Computed values

When the aqueous-phase attack of the OH⁻ ion that cleaves the Si–N bond of Si(NH2)3-NH2 (a cluster representing silicon nitride) (1 further explicit water, etchant at 1 mol/L, associative path) is calculated with LC-ωPBE-D3(BJ)/SMD//B3LYP-D4 (remark: this method missed its lab check; a structure keeps a stray imaginary mode; with so few waters the separated reactants lie too high, so the etchant seems too reactive), the G_rel of the reactant complex (RC) at 25 °C, with the infinitely separated reactants set to zero is 23.4 kJ/mol.